formula & system & functional & V-N internuclear distance for the bond broken in going from reactants to products [Å] & Mayer bond order of the V–N bond broken in the reaction & Al-H internuclear distance for the bond broken in going from reactants to products [Å] & Mayer bond order of the Al–H bond broken in the reaction & d(V–H) for the bond formed by the reaction [Å] & Mayer bond index of the V-H bond that the reaction creates \\
\hline
transition state of the gas-phase ligand exchange V(N(CH3)2)4 + AlH3 → VH(N(CH3)2)3 + AlH2(N(CH3)2) & doublet path, step 1 of 2 & ωB97X-D3(BJ) & 1.85 & 0.94 & 1.58 & 0.94 & 4.26 & 0.00 \\